| crystal | case | method | remark | NQCC C_Q for ¹⁷O [MHz] |
|---|---|---|---|---|
| InGaZnO$_{4}$ (amorphous, low density, 4.75 g/cm³) | O atom (bonded to 2 In and 1 Ga; 3.17 Å from the defect) at an O vacancy holding one H (charge +1; as H on metal; the missing O was bonded to 1 In, 2 Ga and 1 Zn; nearest metals Ga at 1.9 Å, Ga at 2.2 Å, In at 2.3 Å, Zn at 2.5 Å and Ga at 3.0 Å) | LAK on r2SCAN geometries | such values missed their lab check; a learned potential made the glass | 5.79 |